Crystal & Symmetry & System & Method & WF [eV] \\
\hline
RuWO4 & Cmmm, no. 65 & (100) surface, slab thickness = 10.2 Å & PW91 & 5.71 \\